Simulation summary

[DFT-LDA] RbAgHfTe3(010) slab (No. 11), 4.2 Å slab (remark: doubtful: it includes the strain energy of another functional's geometry): surface energy = 0.39 J/m2
[GGA-PBE] Cd2SSe (P3m1), (11-20) surface, 8.6 Å film: surface energy = 0.26 J/m2
[GGA-PBEsol] AlBNP(010) slab (No. 8), 7.7 Å slab: surface energy = 0.77 J/m2
[GGA-PBEsol] HfVN2 (P-6m2), (11-20) surface, 8.9 Å film: surface energy = 1.66 J/m2
[r²SCAN] ScInN2(11-20) slab (No. 166), 6.5 Å slab (remark: doubtful: it includes the strain energy of another functional's geometry): surface energy = 2.18 J/m2
[r2SCAN+rVV10] MoPt2-type VPt2(001) slab, 12.6 Å slab (remark: doubtful: it includes the strain energy of another functional's geometry): surface energy = 2.80 J/m2
[GGA-PBE] GaAl4P5(100) slab (No. 82), 4.3 Å slab (remark: doubtful: it includes the strain energy of another functional's geometry): surface energy = 1.15 J/m2
[PET-MAD-S 1.6 (machine-learned potential)] MgSb2 (P21/m), (001) surface, 8.4 Å film: surface energy = 0.13 J/m2